With HSE06, we obtain for the Sr2ZnGeN (010) surface (#11) (9.4 Å slab) (remark: doubtful: it includes the strain energy of another functional's geometry) a surface energy of 0.90 J/m2.
With HSE06, we obtain for the NiYb (010) surface (#62) (5.8 Å slab) (remark: doubtful: it includes the strain energy of another functional's geometry) a surface energy of 0.99 J/m2.
Calculations on the (001) surface of Pd6Al5 (Immm) (12.9 Å film) with MEAM (force field) yield a surface energy of 1.00 J/m2.
Calculations on the (110) surface of FePt5 (P4/mmm) (3.9 Å film) with MEAM (force field) yield a surface energy of 2.39 J/m2.
Calculations on the (010) surface of AcLaS4 (Cm) (10.3 Å film) with PET-OMat-S (machine-learned potential) yield a surface energy of 0.49 J/m2.
Calculations on the BaPdSn3 (100) surface (#107) (7.3 Å slab) with vdW-DF-cx (remark: doubtful: it includes the strain energy of another functional's geometry) yield a surface energy of 0.85 J/m2.
Calculations on the (101) surface of Ta5Rh4Pt (P4/mmm) (8.4 Å film) with r2SCAN yield a surface energy of 2.77 J/m2.
With PBEsol, we obtain for the In2AlN3 (11-20) surface (#164) (9.4 Å slab) a surface energy of 1.71 J/m2.
With r2SCAN, we obtain for the V7Rh (100) surface (#139) (4.2 Å slab) a surface energy of 2.83 J/m2.
Calculations on the (110) surface of Sc2NiIn2Sn4 (Cmmm) (12.4 Å film) with PET-OMat-S (machine-learned potential) yield a surface energy of 0.79 J/m2.
With r2SCAN+SOC, we obtain for the Sc2Pt2Ga (100) surface (#71) (8.5 Å slab) (remark: doubtful: it includes the strain energy of another functional's geometry) a surface energy of 1.61 J/m2.
With PBEsol, we obtain for the Pd3Se (100) surface (#63) (7.7 Å slab) a surface energy of 1.53 J/m2.